Computed values

shorted PbTiO3-based FeCAP (P4mm phase, (001) orientation) with Cu(001) electrodes, 16 cation planes thick, ending in TiO2 below and PbO above, fcc Cu strained to fit the film, abrupt single-domain model, polarized toward the top interface | r2SCAN+rVV10 (remark: not checked against measurements; the electrode is strained by up to 8.7%; a band edge is near the Fermi level in r2SCAN+rVV10, so carriers may spill into the film) | out-of-plane electric field in the film (negative if it opposes the polarization) -2.4 MV/cm
MFM capacitor at V = 0 (film: Pca21 Hf0.5Zr0.5O2 (111), both electrodes: Ru (0001)), 6 cation planes thick, ordered alloy, hcp Ru strained to fit the film, abrupt single-domain model, polarization counted from cubic fluorite, with Ge in place of all the outermost cations at its top interface, polarized toward the top interface | r2SCAN+rVV10 (remark: not checked against measurements; the film became distorted at an interface) | out-of-plane electric field in the film (negative if it opposes the polarization) 3.3 MV/cm
shorted PbZr0.5Ti0.5O3-based FeCAP (P4mm phase, (001) orientation) with Ir(001) electrodes, 17 cation planes thick, ending in (Zr,Ti)O2, ordered alloy, fcc Ir strained to fit the film, abrupt single-domain model | LDA on r2SCAN+rVV10 geometries (remark: not checked against measurements; carriers spilled into the film in r2SCAN+rVV10, so barriers and fields reflect a pinned band edge, not the interface) | out-of-plane electric field in the film (negative if it opposes the polarization) -3.1 MV/cm
hexagonal wurtzite Ga0.67Sc0.33N(0001) slab between the Rh-terminated (001) surfaces of two RhAl electrodes shorted together, 8 cation planes thick, ordered alloy with zigzag chains of the rarer cation, CsCl-type RhAl strained to fit the film, abrupt single-domain model | LDA on r2SCAN+rVV10 geometries (remark: not checked against measurements) | out-of-plane electric field in the film (negative if it opposes the polarization) -2.5 MV/cm
shorted capacitor of polar (Pca21) Hf0.5Zr0.5O2 (001) on Ti-ended TiN(111) and under Ir(111), 8 cation planes thick, ordered alloy, rock-salt TiN and fcc Ir strained to fit the film, abrupt single-domain model, polarization counted from cubic fluorite, polarized toward the top interface | LDA on r2SCAN+rVV10 geometries (remark: not checked against measurements; the top electrode is strained by up to 6.9%) | out-of-plane electric field in the film (negative if it opposes the polarization) 9.2 MV/cm
MFM capacitor at V = 0 (film: Pca21 Hf0.5Zr0.5O2 (001), both electrodes: Mo (110)), 8 cation planes thick, ordered alloy, bcc Mo strained to fit the film, abrupt single-domain model, polarization counted from cubic fluorite, with 1/2 N added for each outermost cation at its top interface, polarized toward the top interface | LDA on r2SCAN+rVV10 geometries (remark: not checked against measurements) | out-of-plane electric field in the film (negative if it opposes the polarization) 0.8 MV/cm
zero-bias junction of FE Hf0.5Zr0.5O2(001) (Pca2_1) with Ti-terminated TiN(111) on both sides, 8 cation planes thick, ordered alloy, rock-salt TiN strained to fit the film, abrupt single-domain model, polarization counted from cubic fluorite, with Ta in place of the metal of the electrode's first plane at its top interface, polarized toward the top interface | RPBE on r2SCAN+rVV10 geometries (remark: not checked against measurements) | out-of-plane electric field in the film (negative if it opposes the polarization) 2.0 MV/cm
MFM capacitor at V = 0 (film: Pca21 Hf0.5Zr0.5O2 (001), both electrodes: W (110)), 8 cation planes thick, ordered alloy, bcc W strained to fit the film, abrupt single-domain model, polarization counted from cubic fluorite, with 1/2 O added for each outermost cation at its top interface, polarized away from the top interface | LDA on r2SCAN+rVV10 geometries (remark: not checked against measurements) | out-of-plane electric field in the film (negative if it opposes the polarization) 2.0 MV/cm
a shorted capacitor of wurtzite Al0.67Sc0.33N (0001) between Ti-ended TiN(111) electrodes, 8 cation planes thick, ordered alloy with zigzag chains of the rarer cation, rock-salt TiN strained to fit the film, abrupt single-domain model, with Nb in place of the metal of the electrode's first plane at its top interface, polarized toward the top interface | PBEsol on r2SCAN+rVV10 geometries (remark: not checked against measurements; the electrode is strained by up to 5.6%) | out-of-plane electric field in the film (negative if it opposes the polarization) 5.0 MV/cm
a shorted capacitor of tetragonal (P4mm) BaTiO3 (001) between Ru-ended RuAl(001) electrodes, 17 cation planes thick, ending in TiO2, CsCl-type RuAl strained to fit the film, abrupt single-domain model | self-consistent HSE06 on r2SCAN+rVV10 geometries (remark: not checked against measurements; the electrode is strained by up to 5.9%; carriers spilled into the film in r2SCAN+rVV10, so barriers and fields reflect a pinned band edge, not the interface; a hybrid is unreliable in the metal) | out-of-plane electric field in the film (negative if it opposes the polarization) -2.6 MV/cm
short-circuited metal-ferroelectric-metal stack of orthorhombic Pca2_1 ZrO2(001) with SrO-terminated SrVO3(001) on both sides, 8 cation planes thick, cubic perovskite SrVO3 strained to fit the film, abrupt single-domain model, polarization counted from cubic fluorite | PBEsol in Quantum ESPRESSO on r2SCAN+rVV10 geometries (remark: not checked against measurements; the electrode is strained by up to 6.3%; sensitive to spin) | out-of-plane electric field in the film (negative if it opposes the polarization) 3.3 MV/cm
(100)-oriented t-ZrO2 (P42/nmc) between two iridium (110) electrodes shorted together, 8 cation planes thick, clamped to the polar phase's lattice, pseudocubic indices, fourfold axis in the plane along the polar phase's long axis, fcc Ir strained to fit the film, abrupt single-domain model | r2SCAN+rVV10 (remark: not checked against measurements) | out-of-plane electric field in the film (magnitude) 0.4 MV/cm